[r2SCAN] Nb₃S₆Sn (space group P6₃22): V/N = 21.3 Å³ per atom
[r2SCAN] InO₁₂P₃Zr₂ (space group R3̄c): V/N = 14.9 Å³ per atom
[r2SCAN+rVV10] KAgBr3 (space group R-3c): V/N = 29.3 Å³ per atom
[r2SCAN+rVV10] Cr₂O₈Zr (space group P3̄m1): V/N = 13.7 Å³ per atom